DFT results

[r2SCAN+D3(BJ)] NbS₂Cl₂ in C2/m, -2.4% uniaxial deformation along [100], cell otherwise fixed: mean distance to the nearest neighbour = 2.314 Å, shortest distance from S to its first shell of neighbours = 1.998 Å, longest distance from S to its first shell of neighbours = 1.998 Å
[PBE+D3] SbAgSn₂Al₂ in P6̄m2: volume = 22.7 Å³/atom
[DFT-r2SCAN] W₅MoN₆ in Imm2, biaxially strained by +1.5% in the (001) plane: lattice constant a = 2.897 Å, lattice constant b = 17.68 Å, lattice constant c = 4.965 Å, density = 14.35 g/cm³, mean distance to the nearest neighbour = 2.158 Å, shortest distance from Mo to its first shell of neighbours = 2.240 Å
[vdW-DF] Cs2AgYBr6 in P4/mmm, P4/mmm order with 33% unlike pairs: calculated band gap = 0.20 eV
[DFT-PBE] TeMoO₆ in Pmm2, at a pressure of 6 GPa: volume = 13.6 Å³/atom
[WC] NbMn₂Al in Fm3̄m, FM state: density of states within about 0.4 eV of the Fermi level = 0.769 states/eV per atom, spin polarisation near the Fermi level = -76.22 %, largest spin moment on one atom = 1.180 μB
[DFT-PBE] Er₃FeSi₃ in C2/m: lattice constant a = 10.40 Å, lattice constant b = 4.129 Å, lattice constant c = 13.38 Å, β of the conventional cell = 111.1 °
[SevenNet-0 (machine-learned potential)] SnTiO2Se in Pmm2 (remark: doubtful: it relaxed to a cell whose proportions differ from the given one's by over 8%): volume = 18.0 Å³/atom